a-Si3N4 with an areal density of 4.3 per nm² for NH2 and 4.3 per nm² for NH, reaction NH2* + AcOH → OAc* + NH3 (AcOH = acetic acid), supercell area of 1.16 nm² | optB88-vdW//r²SCAN+rVV10 (remark: r2SCAN+rVV10 missed its lab check on barriers; an unconfirmed saddle; its edge-sharing tetrahedra may be unusually reactive; one patch of a glass that a learned potential made; the slab has a lower form) | energy barrier with respect to the adsorbed state: 0.78 eV | transition-state level, with the zero of energy at the separated reactants: -0.26 eV
bare Cu(111), ordered monolayer of the amine C10H6F17N (R-NH2 → RNH2*, R = 1H,1H,2H,2H-perfluorodecyl), 3.64 molecules per nm², 2 per cell | rev-vdW-DF2 (remark: this kind of calculation missed its lab check; such changes were mostly too negative) | work function shift relative to the uncoated surface: -1.36 eV
Mg dopant on the Al sublattice at the (10-10)-plane 180° domain wall in wurtzite AlN, IDB* zigzag inversion boundary, net charge -1 on the defect, defect density on the wall 1 per 93 Å², wall moving as a whole flat front | LDA on r²SCAN+rVV10 geometries (remark: not checked against measurements; uncorrected for its images' field, which can attract the wall) | domain-wall step barrier through the defect, easier direction: 2.862 eV | activation energy of the single wall step that crosses the defect, taken in the harder direction: 3.069 eV | Ea for domain-wall motion past the defect (overall, easy direction): 3.080 eV | overall migration barrier of the domain wall past the defect in the harder direction: 3.119 eV
Mo substituting for one Ru atom at a depth of 4.3 Å in Al-terminated RuAl(100) | RPBE on rescaled rev-vdW-DF2 geometries (remark: the same calculation in rev-vdW-DF2 missed its lab check on pure metals) | substitutional formation energy E_form (Mo supplied by solid molybdenum, Ru removed to solid ruthenium): 1.04 eV
amorphous Al2O3 with 7.2 OH per nm², reaction O-H* + SiCl4 → O-SiCl3* + HCl, 1.11 nm² cell | optB88-vdW//r²SCAN+rVV10 (remark: not checked against measurements; one patch of a glass that a learned potential made; other bonds change too; the slab has a lower form) | ΔE_rxn (separated reactants → adsorbed products): -1.60 eV | ΔEr for non-interacting reactants going to non-interacting products: -1.11 eV | desorption energy of the gaseous by-product: 0.48 eV
bare C54-TiSi2(001), Cl atom (in AlCl3; bonded to Al, and to Ti of the surface; one of 3 alike) of reacted AlCl3 (inserted into a surface bond), coverage 0.64 per nm² | RPBE ΔSCF on r²SCAN+rVV10 geometries (remark: its lab check passed, but had no case like this; the thin slab distorts; the surface is metastable, as it has a lower form; other products may be lower) | BE(Cl 2p3/2) relative to the Fermi edge with single-line experimental calibration: 199.31 eV
one Mo atom on free-standing graphene with a divacancy whose 4 rim atoms each carry one H | rev-vdW-DF2 on r²SCAN+rVV10 geometries (remark: the same calculation in r2SCAN+rVV10 missed its lab check) | energy at the penetration transition state, referenced to the free atom: 1.54 eV | ΔETS for passing through the sheet (ref. adatom on pristine sheet): 1.90 eV
α-quartz SiO2 [P3221], C on Si's site next to Ge on Si's site, charge +1, C1 symmetry | HSE06 at r²SCAN's lattice | interatomic distance d_C–O from the defect C, averaged over 3 adjacent O atoms: 1.275 Å
3C-SiC, antimony replacing carbon, defect charge +1, carrier-phonon scattering not included | r²SCAN + T-matrix and Boltzmann transport (remark: this method missed its lab check on dopants that give free carriers; the defect's scattering is probably a little low; may not be converged in the phonon mesh) | defect concentration giving ΔκL/κL,0 = −10% at 300 K: 1.6e+18 cm⁻³ | defect concentration giving ΔκL/κL,0 = −50% at 300 K: 4.2e+19 cm⁻³
an isolated pair of neutral F and Ca atoms, lowest electronic state found, spin-unrestricted | scalar-relativistic Hartree-Fock (remark: unlike r2SCAN's) | N↑ − N↓ at 0.35 Å separation: 3
pristine Co(0001), tricarbonyl(trimethylenemethane)ruthenium adsorbed on a full inhibitor layer of 3-hexyne (bound by hexyne → C6H9* + ½ H2; 3.4 per nm²), less one molecule per cell,, supercell area of 1.47 nm² | rev-vdW-DF2//r²SCAN+rVV10 (remark: not checked against measurements; the reference layer relaxed to a lower form) | molecular ΔE_ads (negative for binding): -0.74 eV
amorphous InGaZnO4, O atom (bonded to 2 In, 1 Ga and 1 Zn; 3.47 Å from the defect) at interstitial H (charge +1; as a hydroxyl; nearest metals Ga at 2.3 Å, In at 2.7 Å, In at 2.8 Å, Ga at 2.8 Å and In at 3.0 Å) | HSE06 on r²SCAN geometries (remark: such values missed their lab check; a learned potential made the glass) | ¹⁷O NMR quadrupolar coupling parameter C_Q: -2.02 MHz
Si DB with three Si nearest neighbours near the interface of Si(001)/SiO2/HfO2, 0.6 Å into the Si from interface 4, the lower (001) face of Si against SiO2, total charge 0, reaction: Si• + NH3 → Si-NH2 + H | HISS + transition-state theory with a kT/h prefactor (remark: one path at one site in one model; the bonds that change differ from those named; the released atom ends up bonded, not free; the products have a lower arrangement; not checked against measurements) | log10 of the ZPE-corrected reverse rate constant in s⁻¹ at 125 °C: 7.4 | log10 of the ZPE-corrected reverse rate constant in s⁻¹ at 400 °C: 9.9
PtSi [Pnma], off-center N on Pt's site | r²SCAN + defect scattering theory (remark: not checked against measurements; the crystal distorts easily, so it may depend on the cell) | direction-averaged residual resistivity per atomic percent in the dilute limit: 40.5 μΩ cm per at.%
ZrO2 in the monoclinic P21/c phase with cation-site fractions of 12.5% Y and 6.25% Ti and a compensating O-site vacancy fraction of 3.12%, fully relaxed Zr26Y4Ti2O62 supercell, one special quasi-random structure | r²SCAN+rVV10 (remark: not checked against measurements) | B_VRH: 150 GPa | shear modulus G (VRH): 83 GPa
monolayer GeSe (SnS type), uniaxial strain ε = -2% (zigzag), other in-plane axis fixed, optimized from a polar initial guess | DFT (PBEsol) (remark: not checked against measurements) | σ_armchair (2D, tension positive): -0.53 N/m | zigzag 2D stress σ_zig (positive = tensile): -1.25 N/m
dissociative ionization of gas-phase CrOBr3 by electron impact to give CrOBr2⁺ + Br + 2e⁻ | r²SCAN-D4//ωB97X-D3(BJ) (remark: not checked against measurements) | thermochemical reaction threshold ΔE(0 K): 11.84 eV
amorphous mixed oxide of indium, gallium and zinc in the atomic proportions 1:1:4, O atom (bonded to 3 In and 1 Zn; 2.80 Å from the defect) at interstitial H (charge +1; as a hydroxyl; nearest metals Ga at 2.5 Å, Zn at 2.5 Å, Zn at 2.6 Å, Zn at 2.7 Å and In at 2.8 Å) | DFT (r2SCAN) (remark: such values missed their lab check; a learned potential made the glass) | ¹⁷O NMR quadrupolar coupling parameter C_Q: -2.36 MHz | quadrupole asymmetry parameter η: 0.74
freestanding ZrO2 membrane with (111) faces and 3 cation layers, derived from the polar oIII polymorph (Pca2_1), polar axis ∥ c, bare, relaxed in-plane cell, as-cut areas, +/− faces defined by as-cut P | r²SCAN+rVV10 (remark: not checked against measurements; the film left that phase as it relaxed, and what it became depends on the search; the k-mesh can miss a band edge) | IE (positive polar face): 7.43 eV | ionization energy of the negative polar surface: 7.43 eV | Eea (positively polarised face): 2.93 eV | depth of the conduction band minimum below the vacuum level of the negative polar face: 2.93 eV | calculated band-gap energy (counting any surface states): 4.50 eV
hydroxylated β-Ga2O3(010) (initially 5.8 terminal and 5.8 bridging OH/nm²) with 2.9 OH/nm² replaced by Cl, reaction OH(surface) + HCl(g) → Cl(surface) + H2O(g), cell area 1.37 nm² | r²SCAN+rVV10 (remark: not checked against measurements) | integral reaction energy at this coverage, averaged from zero coverage: -0.58 eV | ΔEr averaged over the coverage interval starting at 0.7 nm⁻² and ending at this coverage: -0.58 eV
Be-doped rock-salt MgO (1 Be replacing Mg in 16 formula units), (001) film at -1% biaxial strain, space group Cm, pseudocubic axes a ≤ b, single domain at 0 K and fixed strain | DFT (PBEsol) (remark: the same calculation in r2SCAN+rVV10 missed its lab check; r2SCAN+rVV10 misses the rise in permittivity seen in real (Be,Mg)O films) | Tr(ε_static)/3: 10.4 | out-of-plane static κ: 11.5 | static dielectric constant ε0 in the a direction: 9.91 | static permittivity εb: 9.91 | εc(0): 11.5
CaSi2 [R-3m], off-center Cl on Si's site, the 6c Si site whose nearest neighbor is Si at 2.43 Å | r²SCAN + defect scattering theory (remark: not checked against measurements; may not be converged with the cell's size; it's magnetic in only some functionals; its electronic state is unsure) | direction-averaged residual resistivity per atomic percent in the dilute limit: 55.2 μΩ cm per at.% | dρ_0,a/dc (c → 0): 53.7 μΩ cm per at.% | residual resistivity increase per at.% of defects along [001], dilute limit: 58.3 μΩ cm per at.%
short-circuited Ir(111)/HfO2(111)/Ir(111) capacitor with the film in the ferroelectric Pca2_1 phase, 6 cation planes thick, fcc Ir strained to fit the film, abrupt single-domain model, polarization counted from cubic fluorite, planes counted from the interface that the polarization points away from | r²SCAN+rVV10 (remark: not checked against measurements) | cation ⟨q_Bader⟩ in cation layer 1: 2.60 e | cation ⟨q_Bader⟩ in cation layer 2: 2.66 e | cation ⟨q_Bader⟩ in cation layer 3: 2.66 e | cation ⟨q_Bader⟩ in cation layer 4: 2.66 e | cation ⟨q_Bader⟩ in cation layer 5: 2.66 e | cation ⟨q_Bader⟩ in cation layer 6: 2.55 e
amorphous In-Ga-Zn oxide (In:Ga:Zn = 2:1:2), O atom (neighbours Ga at 1.91 Å (which has 5 O), In at 2.04 Å (5 O), In at 2.19 Å (6 O); 3.23 Å from the defect) at an O vacancy holding one H (charge -1; as H on metal; the missing O was bonded to 3 In; nearest metals In at 2.1 Å, In at 2.1 Å, In at 2.2 Å, Ga at 3.3 Å and In at 3.3 Å) | LAK ΔSCF on r²SCAN geometries (remark: not checked against measurements; a learned potential made the glass; metals trap two of the electrons, and in HSE06 such forms are almost never as stable as charge +1; without the cell's charged background, about 0.2 eV higher per unit of positive charge) | core-electron binding energy shift ΔCEBE of O 1s from the O mean in the defect-free film: -0.94 eV